C14H18Cu2N2O14 (P-1, no. 2), (01-1)-oriented surface, outermost layer H (out of HO), subsurface HO, 2 H, 2 H, O (out of HO) and H / r2SCAN+rVV10 / cleavage energy E_cl 28.8 meV Å⁻² / half the trace of the surface stress tensor (tensile positive) 0.2 N/m
Sr(XeF2)3(PF6)2 (C2/m, no. 12), (100)-oriented surface, outermost layer 2 F (out of 3 F), subsurface 2 Xe and F, from the bulk band edges / r2SCAN+rVV10 / electron affinity χ 5.33 eV